Formula; Space group; System; Method; Remark; Result
reaction C2* → 2 C* on Mo(110) precovered with 10.7 O per nm²; -; 1.12 nm² cell; optB88-vdW//rev-vdW-DF2; "the same calculation in rev-vdW-DF2 missed its lab check on clean surfaces' barriers; the layer has a lower arrangement that the search missed; the layer rearranges into a higher form than its reference, and a lower one may exist"; "ETS − E(separately adsorbed products) 2.19 eV; transition-state energy relative to that on the clean surface, both referenced to the gas phase 1.03 eV"
wurtzite Al0.75Sc0.25N doped with 8.33% B on the cation sites; -; (0001) film at 0% biaxial strain, one quasi-random Al32Sc12B4N48 cell; r2SCAN; not checked against measurements; "ε⊥(0) relative to c at fixed strain 9.72; static dielectric constant parallel to c at constant strain, ε∥^S 12.16"
amorphous Si36F8O68 representing fluorosilicate glass (SiOF) with 7 at.% F; -; reaction Si-F + HF → Si-F + HF of one molecule with one Si-F bond, at one 1.58 Å bond picked for a low transition state, with the attacked Si bonded to F at 1.58, O at 1.60, O at 1.61 and O at 1.61 Å, and the leaving F to Si at 1.58 Å, the 2nd of 2 such; rev-vdW-DF2 on r2SCAN+rVV10 geometries; "not checked against measurements; the glass is a bond-switching model"; energy of the pre-reaction complex relative to the gas-phase molecule and the bare glass -0.38 eV
gas-phase dissociation iPrCpH → C7H9 (SMILES C[CH]C1=CC=CC1) + CH3; -; parent molecule: 1-isopropylcyclopentadiene; r2SCAN-D4//ωB97X-D3(BJ); not checked against measurements; BDE(0 K) 2.38 eV
gaseous GeMe3(SiMe3); -; -; PBE0-D3(BJ); -; "magnitude of the dipole moment 0.41 D; highest occupied molecular orbital (HOMO) energy -6.77 eV; calculated HOMO–LUMO gap 6.47 eV; zero-point energy (ZPE) 580.3 kJ mol⁻¹; entropy at 298 K and standard pressure 510 J/(mol K); harmonic wavenumber of the strongest infrared band 828 cm⁻¹"
orthorhombic-phase Hf0.5Zr0.5O2 with TiN(111) top and bottom electrodes and 5.6 O atoms added per nm²; -; "Al on N's site (in the electrode's outer plane that the polarization points towards; nearest its centre are Al at 0.0 Å, O at 1.9 Å and N at 1.9 Å) in a stack"; PBEsol on r2SCAN geometries; "atoms' shifts narrowly missed their lab check; one small model of the interface; the oxide has a head-to-head domain wall; includes a wider rearrangement of the stack; atoms move off their sites"; "initial-state Ti 2p binding-energy shift caused by the defect (mean over 2 atoms 3.1 Å from the defect's centre, the 2nd highest in value of 3 sorts there) -0.03 eV; initial-state contribution to the defect-induced Ti 2p binding-energy shift ΔEB of an individual atom 3.1 Å from the defect center (algebraically largest of 3 distinct shifts at that distance) 0.08 eV; Hf 4f ΔBE due to the defect (initial state, single atom, r = 3.3 Å from the defect centre) -0.25 eV"
Si(110) surface with all other sites capped by H; -; band of the bend of SiH bonded to Ge and two Si (2 modes per cell) at the reacting site before the step Si2H6(g) → Si2H5* + H* (at two bonded surface atoms (bare Ge and bare Ge)), 1.3 nm² cell; rev-vdW-DF2; -; intensity-weighted band center in the harmonic approximation 595 cm⁻¹
gaseous InMe(NH3); -; name: ammine(methyl)indium; ωB97M-V without VV10//ωB97X-D3(BJ); not checked against measurements; mean static electronic polarizability volume α′ 12.7 Å³
CHCHCCO(ads) → CHCHC(ads) + CO(ads) on Ru(10-15); -; -; rev-vdW-DF2; this method missed its lab check; Ea from the adsorbed reactant 0.60 eV
(11-20)-cut slab of B4 (wurtzite, P63mc) ZnO with 10 cationic layers and vacuum on both sides; -; with 3 HF taken up on each face per 29 Å² cell; one-shot HSE06 on r2SCAN+rVV10 orbitals and geometries; "not checked against measurements; sensitive to the arrangement of H; the k-mesh can miss a band edge"; "VBM depth below the mean vacuum level of the two faces 7.96 eV; electron affinity averaged over both surfaces 4.98 eV; calculated Eg (counting any surface states) 3.0 eV"
t-phase ZrO2 (space group P42/nmc) with 6.25 cation% Ti; -; clamped to the polar phase's (001) plane at +1% biaxial strain, in its own lowest orientation, one quasi-random Zr30Ti2O64 cell; HSE06 on r2SCAN+rVV10 geometries; "not checked against measurements; the tetragonal cell is distorted, and is tetragonal only on average"; calculated Eg (counting any defect levels) 5.2 eV
ruthenium monoaluminide; Pm-3m, no. 221; under a constant hydrostatic pressure of 4 GPa, in shear on (110) along [001], other stresses relaxed, stress and strain counted from the hydrostatic state; r2SCAN; run without spin, though a magnetic state lies lower at the highest stress; "separation of the ruthenium–aluminum neighbours most extended by the load when sheared to 0% strain 2.567 Å; separation of the ruthenium–aluminum neighbours most extended by the load when sheared to 1.4% strain 2.584 Å; separation of the ruthenium–aluminum neighbours most extended by the load when sheared to 3.5% strain 2.612 Å; separation of the ruthenium–aluminum neighbours most extended by the load when sheared to 7% strain 2.664 Å; separation of the ruthenium–aluminum neighbours most extended by the load when sheared to 10.5% strain 2.721 Å; separation of the ruthenium–aluminum neighbours most extended by the load when sheared to 14% strain 2.782 Å"
gas-phase dissociation BMe(NEtMe)⁺ → B(NEtMe) + CH3⁺; -; -; ωB97M-V//ωB97X-D3(BJ); not checked against measurements; D(0 K) 7.17 eV
amorphous InGaZnO4 (cooled at 3 K/ps); -; Ga atom (bonded to 4 O at 1.80 to 1.87 Å), defect-free, quenched sample 3; r2SCAN with semicore states; "such values missed their lab check; a learned potential made the glass; the sign means little, as η is near 1"; gallium-71 quadrupolar coupling C_Q -13.6 MHz
free-standing (10-10) film of 2 cation layers cut from hexagonal (P-3m1) La2O3; -; indexed on a 3.9 × 3.9 × 6.1 Å cell, bare; r2SCAN+rVV10; "the same calculation in HSE06 missed its lab check; it may have no barrier to the lower form; only metastable; the k-mesh can miss a band edge"; IP (bulk VBM, average of both sides) 5.92 eV
the sublimation 1/4 Zn4(OCH2tBu)4(Et)4(s) → ZnC7H16O(g); -; molecular crystal, space group P42/n, 2 formula units per primitive cell; rev-vdW-DF2; this method missed its lab check on differences between like compounds; Δ_subE_ZPE -3.2 kJ mol⁻¹
molecule of CH3N5 in an aqueous environment; -; "singlet, protonated at ring N; ligand, in any protonation state: 5-aminotetrazolate"; B3LYP-D4/C-PCM with no outer waters; -; highest harmonic frequency 3672 cm⁻¹
Si adatom on the Si-terminated (010) surface of C49 TiSi2; -; ideal cut, lowest-energy termination; RPBE; "not checked against measurements; this ideal face wouldn't be stable in equilibrium"; E_form^eff (T = 300 °C, vs. bulk crystal at exact stoichiometry) -0.74 eV
gas-phase reaction TaF5(NCMe) → TaF5 + MeCN; -; NCMe: acetonitrile; a collision-limit estimate on PBE0-D3(BJ); not checked against measurements; "upper-limit estimate of log10(k∞ / s⁻¹) at T = 200 °C 8.1; upper-limit estimate of log10(k∞ / s⁻¹) at T = 300 °C 9.7; upper-limit estimate of log10(k∞ / s⁻¹) at T = 400 °C 10.9"
GeH4/monoclinic HfO2(-111) adsorption system, bare surface; -; coverage 0.76 per nm², intact; HSE06-D3//r2SCAN+rVV10; not checked against measurements; E_ads (negative for stable adsorption) -0.54 eV
the reaction Si2Cl6* → 2 SiCl3* on Si-terminated IrSi(011) (axes b < a < c); -; -; optB88-vdW//rev-vdW-DF2; "the same calculation in rev-vdW-DF2 missed its lab check; only an estimate, as no saddle converged"; "Ea from the adsorbed reactant 0.82 eV; Ea,app (from the gas-phase reactant) 0.10 eV"
P42/mnm SnO2 containing 8.6×10²⁰ Mo atoms/cm³ in place of 3.12% of the Sn atoms; -; periodic array of neutral dopants, at the undoped r2SCAN lattice, no spin-orbit coupling; r2SCAN; "not checked against measurements; dopant states pin the Fermi level, so the carrier count is an estimate"; "mean energy of the lowest majority-spin Mo d level in the conduction band (above the valence band edge) 2.16 eV; bottom of the lowest majority-spin Mo d level in the conduction band (above the valence band edge) 2.15 eV; top of the lowest majority-spin Mo d level in the conduction band (above the valence band edge) 2.18 eV; degree of filling of the lowest majority-spin molybdenum d impurity level in the conduction band 92 %; share on Mo of the lowest majority-spin Mo d level in the conduction band 71 %"
S at the Σ19 (331)[1-10] symmetric tilt grain boundary in fcc Cu; -; interstitial, 0.9 solute atoms per nm²; PBEsol + Landauer transport; "the same calculation in r2SCAN missed its lab check on pure metals' clean boundaries; may not be converged"; "ΔγGB (specific resistance change from the clean GB) 0.088 fΩ m²; RA 0.339 fΩ m²; mean electron reflectance 28.2 %; Landauer conductance per unit area 0.8304 ×10¹⁵ S/m²"
(0001) face of beta-Si3N4 carrying 6.0 NH2 sites and 6.0 NH sites per nm²; -; band of the symmetric C-H stretch of CH3 bonded to Si (2 modes per cell) at the reacting site after the step N-H* + SiMe2(NMe2)2 → N-SiMe2(NMe2)* + HNMe2, 1.5 nm² cell; r2SCAN+rVV10; the product may have lower forms; "mean length of the bonds involved in the stretch 1.095 Å; Cartesian interatomic force constant along the bond 29.8 eV/Å²"